Co4NiSi10 in Immm; LDA; density of states within about 0.4 eV of the Fermi level: 0.291 states/eV per atom
SnMgSe₂ in P4mm, at 4 GPa; LAK (remark: doubtful); density of states within about 0.4 eV of the Fermi level: 0.107 states/eV per atom
Ru4RhCoAl6 in P4mm, +2.25% biaxial strain in the (001) plane, other dimensions held; WC (remark: doubtful); density of states within about 0.4 eV of the Fermi level: 0.579 states/eV per atom
ordered Mg₀.₅Zn₀.₅ in P6₃/mmc, -1.2% uniaxial strain along [0001]; PBE; density of states within about 0.4 eV of the Fermi level: 0.327 states/eV per atom; uniaxial stress, positive in tension: -0.689 GPa
ordered Zr₀.₅Ti₀.₅VCo₂Si₂ in Pm, -1% biaxial strain in the (001) plane; PBEsol; density of states within about 0.4 eV of the Fermi level: 0.806 states/eV per atom
NbWMo2Se8 in P-6m2, -0.75% uniaxial strain along [1-100]; rev-vdW-DF2; density of states within about 0.4 eV of the Fermi level: 0.256 states/eV per atom
TaVSi₄ in P2, +2% biaxial strain in the (100) plane; PBEsol; density of states within about 0.4 eV of the Fermi level: 0.401 states/eV per atom
pyrite-type palladium disulfide; WC; density of states within about 0.4 eV of the Fermi level: 0.562 states/eV per atom